Simulation summary

Crystal & System & Functional & Remark & Initial-state In 1s binding-energy shift (relative to its element's mean in the defect-free film) [eV] & Initial-state In 1s binding-energy shift (relative to the same atom without the defect) [eV] \\
\hline
amorphous In-Zn oxide (In:Zn = 5:1) & In atom (bonded to 5 O; 3.66 Å from the defect) at an O vacancy (charge +2; the missing O was bonded to 3 In; nearest metals In at 2.3 Å, In at 2.5 Å, In at 2.8 Å, In at 3.2 Å and In at 3.2 Å) & r²SCAN & not checked against measurements; a learned potential made the glass; without the cell's charged background, about 0.2 eV higher per unit of positive charge; with the core hole its sign may differ & 0.51 & 0.04 \\
amorphous In-Ga-Zn-O (In:Ga:Zn = 2:1:3) & In atom (bonded to 5 O; 2.70 Å from the defect) at interstitial H (charge -1; as a hydroxyl; nearest metals Zn at 2.1 Å, Zn at 2.3 Å, Zn at 2.4 Å, In at 2.5 Å and In at 2.7 Å) & r²SCAN & not checked against measurements; a learned potential made the glass; the structure isn't a minimum in HSE06; metals trap two of the electrons, and in HSE06 such forms are almost never as stable as charge +1; includes a lasting rearrangement of the glass; without the cell's charged background, about 0.2 eV higher per unit of positive charge; with the core hole its sign may differ & -0.04 & -0.14 \\